Calculated properties

| formula | symmetry | system | functional | remark | result |
|---|---|---|---|---|---|
| diamond cubic Si | Fd-3m | interstitial Hf, net spin 3 μB at charge +1 and 2 μB at charge 0 | HISS | the spin is unsure; such values missed their lab check | lattice relaxation energy in charge state +1, starting from the relaxed structure of charge state 0 0.06 eV; S (q = +1, from the q = 0 geometry) 2.3; effective vibrational energy ħΩ of the charge +1 state along the +1/0 configuration coordinate 29 meV; lattice relaxation energy in charge state 0, starting from the relaxed structure of charge state +1 0.06 eV; S (q = 0, from the q = +1 geometry) 2.0; effective vibrational energy ħΩ of the charge 0 state along the +1/0 configuration coordinate 29 meV |
| baddeleyite-type HfO2 | - | interstitial O, total spin moment of 0 μB in the 0 charge state and 1 μB in the -1 charge state | r²SCAN | a lower electronic state was found; one charge is never the lowest (negative U); from an extrapolated curve; such values missed their lab check | lattice relaxation energy in charge state -1, starting from the relaxed structure of charge state 0 3.34 eV |
| beta-Si3N4 | - | substitutional Mn impurity at the Si site, total spin moment of 4 μB in the -1 charge state and 5 μB in the -2 charge state | DD-r2SCAN | such values missed their lab check | lattice relaxation energy in charge state -1, starting from the relaxed structure of charge state -2 0.84 eV; S (q = -1, from the q = -2 geometry) 10; effective vibrational energy ħΩ of the charge -1 state along the -1/-2 configuration coordinate 74 meV; lattice relaxation energy in charge state -2, starting from the relaxed structure of charge state -1 0.87 eV; S (q = -2, from the q = -1 geometry) 11; effective vibrational energy ħΩ of the charge -2 state along the -1/-2 configuration coordinate 69 meV |